Simulation summary

According to r2SCAN, Sc2TiSnO7 (space group No. 8) has a V/N of 13.8 Å^3/atom.